bare Cu(111) slab, reaction [C6H6N]* + Hf(OiPr)4 → OiPr* + [C6H6N]Hf(OiPr)3 (Hf(OiPr)4 = tetraisopropoxohafnium) at a full inhibitor layer of aniline (bound by aniline → C6H6N* + ½ H2; 5.4 per nm²), slab cell with a surface area of 1.48 nm² by r2SCAN+rVV10 (remark: a surface atom is drawn up, over an unknown barrier; an inhibitor lifts off the surface, over an unknown barrier; an unconfirmed saddle) -> Hf–N distance of the forming or breaking bond in the activated complex 2.26 Å, Hf–O distance of the forming or breaking bond in the activated complex 3.02 Å, O–Cu distance of the forming or breaking bond in the activated complex 1.79 Å, N–Cu distance of the forming or breaking bond in the activated complex 1.89 Å
amorphous SiO<sub>2</sub> slab with a surface OH density of 4.1 nm⁻² after a single ligand exchange between (NtBu)2(NMe2)2Mo and O-H* giving O-Mo(NtBu)2(NMe2)* and Me2NH, H2 adsorbed, slab cell with a surface area of 1.45 nm² by HSE06-D3(BJ)//r2SCAN+rVV10 (remark: not checked against measurements; one patch of a glass that a learned potential made; the slab has a lower form) -> adsorption energy for molecular (undissociated) adsorption, negative if favourable -0.09 eV